First-principles data

Crystal; Case; Functional; Remark; Initial-state chemical shift of the Ga 1s binding energy from its mean in the defect-free film [eV]; Initial-state Ga 1s core-level binding energy shift relative to the same atom in the defect-free structure [eV]
low-density amorphous structure of InGaZnO4 at 4.75 grams per cubic centimetre; "Ga atom (bonded to 5 O; 3.58 Å from the defect) at an O vacancy (charge +2; the missing O was bonded to 3 In; nearest metals In at 2.3 Å, In at 2.5 Å, In at 2.7 Å, Ga at 3.2 Å and Ga at 3.6 Å)"; r2SCAN meta-GGA; "not checked against measurements; a learned potential made the glass; without the cell's charged background, about 0.2 eV higher per unit of positive charge; with the core hole its sign may differ"; -0.05; 0.27
In-Ga-Zn oxide (amorphous, 1:3:2 metal atomic ratio); "Ga atom (bonded to 4 O; 3.74 Å from the defect) at an O vacancy (charge 0; the missing O was bonded to 2 In, 1 Ga and 1 Zn; nearest metals In at 1.4 Å, Ga at 1.6 Å, In at 2.5 Å, Zn at 2.6 Å and Ga at 3.7 Å)"; r2SCAN meta-GGA; "not checked against measurements; a learned potential made the glass; with the core hole its sign may differ"; 0.46; 0.12
amorphous In-Ga-Zn oxide (In:Ga:Zn = 4:2:3); "Ga atom (bonded to 6 O; to 5 O without the defect; 3.86 Å from the defect) at interstitial H (charge -1; as H on metal; nearest metals Zn at 1.6 Å, Zn at 2.0 Å, Ga at 2.5 Å, In at 3.2 Å and In at 3.2 Å)"; r2SCAN meta-GGA; "not checked against measurements; a learned potential made the glass; usually not the lowest form at this charge; without the cell's charged background, about 0.2 eV higher per unit of positive charge; with the core hole its sign may differ"; 0.16; -0.10
amorphous Ga2O3; "Ga atom (bonded to 5 O; 3.71 Å from the defect) at an O vacancy holding one H (charge -1; as H on metal; the missing O was bonded to 3 Ga; nearest metals Ga at 1.7 Å, Ga at 1.8 Å, Ga at 2.5 Å, Ga at 3.0 Å and Ga at 3.7 Å)"; r2SCAN meta-GGA; "not checked against measurements; a learned potential made the glass; metals trap two of the electrons, and in HSE06 such forms are almost never as stable as charge +1; without the cell's charged background, about 0.2 eV higher per unit of positive charge; with the core hole its sign may differ"; 0.00; -0.08
amorphous InGaO_x (In/Ga = 1/2); "Ga atom (bonded to 5 O; 3.58 Å from the defect) at interstitial H (charge +1; as a hydroxyl; nearest metals Ga at 2.4 Å, Ga at 2.5 Å, In at 2.6 Å, In at 2.9 Å and In at 3.1 Å)"; r2SCAN meta-GGA; "not checked against measurements; a learned potential made the glass; without the cell's charged background, about 0.2 eV higher per unit of positive charge; with the core hole its sign may differ"; 0.04; -0.07
amorphous In-Ga oxide (In:Ga = 1:5); "Ga atom (bonded to 5 O; 3.33 Å from the defect) at interstitial H (charge +1; as a hydroxyl; nearest metals Ga at 2.4 Å, Ga at 2.5 Å, In at 2.7 Å, Ga at 2.8 Å and Ga at 3.0 Å)"; r2SCAN meta-GGA; "not checked against measurements; a learned potential made the glass; without the cell's charged background, about 0.2 eV higher per unit of positive charge; with the core hole its sign may differ"; 0.35; 0.09
amorphous InGaO_x (In/Ga = 3/1); "Ga atom (bonded to 4 O; 3.70 Å from the defect) at interstitial H (charge -1; as a hydroxyl; nearest metals In at 2.6 Å, In at 2.8 Å, In at 2.8 Å, In at 2.9 Å and Ga at 3.0 Å)"; r2SCAN meta-GGA; "not checked against measurements; a learned potential made the glass; the structure isn't a minimum in HSE06; it may ionize in a larger cell; metals trap two of the electrons, and in HSE06 such forms are almost never as stable as charge +1; includes a lasting rearrangement of the glass; without the cell's charged background, about 0.2 eV higher per unit of positive charge; with the core hole its sign may differ"; -0.19; 0.07
In-Ga-Zn oxide (amorphous, 2:3:1 metal atomic ratio); "Ga atom (bonded to 5 O; 2.85 Å from the defect) at an O vacancy holding one H (charge -1; as H on metal; the missing O was bonded to 1 In and 2 Ga; nearest metals Ga at 1.8 Å, Ga at 1.8 Å, In at 2.1 Å, Ga at 3.6 Å and Ga at 3.6 Å)"; r2SCAN meta-GGA; "not checked against measurements; a learned potential made the glass; it may ionize in a larger cell; metals trap two of the electrons, and in HSE06 such forms are almost never as stable as charge +1; without the cell's charged background, about 0.2 eV higher per unit of positive charge; with the core hole its sign may differ"; 0.06; 0.08
In-Ga-Zn oxide (amorphous, 2:2:1 metal atomic ratio); "Ga atom (bonded to 4 O; 3.87 Å from the defect) at interstitial H (charge -1; as H on metal; nearest metals In at 1.7 Å, In at 3.1 Å, In at 3.2 Å, Ga at 3.4 Å and Ga at 3.5 Å)"; r2SCAN meta-GGA; "not checked against measurements; a learned potential made the glass; usually not the lowest form at this charge; includes a lasting rearrangement of the glass; without the cell's charged background, about 0.2 eV higher per unit of positive charge; with the core hole its sign may differ"; 0.03; 0.02
amorphous GaZnO_x (Ga/Zn = 1/1); "Ga atom (neighbours O at 1.78, 1.84 and 1.91 Å; H at 1.67 Å; nearest metal Zn at 2.90 Å; 1.67 Å from the defect) at an O vacancy holding one H (charge -1; as H on metal; the missing O was bonded to 2 Ga and 2 Zn; nearest metals Zn at 1.9 Å, Ga at 2.1 Å, Ga at 2.1 Å, Zn at 2.2 Å and Zn at 3.2 Å)"; r2SCAN meta-GGA; "not checked against measurements; a learned potential made the glass; metals trap two of the electrons, and in HSE06 such forms are almost never as stable as charge +1; without the cell's charged background, about 0.2 eV higher per unit of positive charge; with the core hole its sign may differ"; 0.38; 0.36
In-Ga-Zn oxide (amorphous, 2:1:1 metal atomic ratio); "Ga atom (bonded to 5 O; to 6 O without the defect; 4.00 Å from the defect) at an O vacancy holding one H (charge -1; as H on metal; the missing O was bonded to 4 In; nearest metals In at 1.9 Å, In at 2.4 Å, In at 2.7 Å, In at 2.9 Å and In at 3.5 Å)"; r2SCAN meta-GGA; "not checked against measurements; a learned potential made the glass; it may ionize in a larger cell; metals trap two of the electrons, and in HSE06 such forms are almost never as stable as charge +1; without the cell's charged background, about 0.2 eV higher per unit of positive charge; with the core hole its sign may differ"; 0.17; 0.30
In-Ga-Zn oxide (amorphous, 4:1:1 metal atomic ratio); "Ga atom (bonded to 4 O; 3.00 Å from the defect) at interstitial H (charge -1; as H on metal; nearest metals In at 1.8 Å, In at 2.0 Å, In at 2.9 Å, In at 3.0 Å and Ga at 3.0 Å)"; r2SCAN meta-GGA; "not checked against measurements; a learned potential made the glass; usually not the lowest form at this charge; without the cell's charged background, about 0.2 eV higher per unit of positive charge; with the core hole its sign may differ"; -0.13; -0.02
amorphous In-Ga oxide (In:Ga = 1:1); "Ga atom (bonded to 4 O; 3.53 Å from the defect) at an O vacancy holding one H (charge -1; as H on metal; the missing O was bonded to 1 In and 2 Ga; nearest metals Ga at 1.9 Å, Ga at 2.1 Å, In at 2.2 Å, In at 3.5 Å and Ga at 3.7 Å)"; r2SCAN meta-GGA; "not checked against measurements; a learned potential made the glass; metals trap two of the electrons, and in HSE06 such forms are almost never as stable as charge +1; without the cell's charged background, about 0.2 eV higher per unit of positive charge; with the core hole its sign may differ"; -0.03; -0.09